Computed values

When Ge on Zn's site in Cs2Zn3S4 (Ibam) is calculated with the study of a defect (r²SCAN, against HSE06's band edges), the defect's formation energy in mid-gap, under the growth that favours it is 1.32 eV.
When Nd2Ti3O9 (P-3c1) (ion: Cu, by: interstitial, directions: 1) is calculated with r²SCAN (on a learned potential's structures, which DFT didn't relax again where its forces were small, with any size correction from that potential's own relaxations), the migration barrier for interstitial Cu along the easiest path is 4.10 eV.
We ran RPBE on Lu15MgO40SbTi7 (P1, No. 1) (compare: mixture) and found that its volume in RPBE is 14.74 Å³ per atom and its formation energy in RPBE is -3.044 eV per atom.
When ZrCoNiAl (F-43m) is calculated with r2SCAN, the shear modulus is 89 GPa and the Young's modulus is 225 GPa.